Task: estimate the LDA result for Co4Ir2V3Ta (Amm2) (remark: doubtful: it includes the strain energy of another functional's geometry).
Answer: ΔE_mix vs. P4/mbm Ta2IrCo2 and P4/mbm V2IrCo2 21.09 meV atom⁻¹